| Crystal | System | Functional | Remark | Mean effective coordination number (ECoN) of Al | Mean distance from Al to its bonded neighbours [Å] | Average Bader effective charge of Al [e] | Shortest interatomic distance d(Al–Al) [Å] | Minimum distance r_min from Al to the O vacancy site [Å] | Average change in the vectors between bonded atoms far from any dopant [Å] |
|---|---|---|---|---|---|---|---|---|---|
| m-ZrO2 (-111) slab in vacuum (P21/c, 6 cation layers) | 2 H2O per face per 44 Å² cell, with 2 Al substituting Zr and 1 O vacancy in the same cell, dopants in the first cation layer | r2SCAN+rVV10 | not checked against measurements; includes a lasting rearrangement of the host | 4.5 | 1.818 | 2.49 | 2.60 | 2.35 | 0.01 |
| 6-cation-layer unsupported (101) slab of anatase TiO2 (space group I41/amd) | 2 Al_Ti and 1 V_O in a bare 2×1 cell of 39 Å², dopants in the first subsurface cation layer | r2SCAN+rVV10 | not checked against measurements | 4.9 | 1.818 | 2.50 | 3.37 | 2.11 | 0.02 |